| crystal | symmetry | method | atomic volume [Å3/atom] |
|---|---|---|---|
| Pb2Sn2Se3Te | Amm2, #38 | DFT-LDA | 26.8 |